First-principles data

## GaCu2Li (space group Fm-3m, no. 225)
derived from the RPA on formation and cohesion (on PBEsol's orbitals) results
formation energy per lithium atom in the random phase approximation: -0.86 eV